Simulation summary

zirconium rhodium indium germanide Zr$_3$RhIn$_3$Ge$_2$ (space group No. 189)
functional: DFT (PBEsol)
remark: without LO-TO splitting
highest Γ-point phonon frequency: 248 1/cm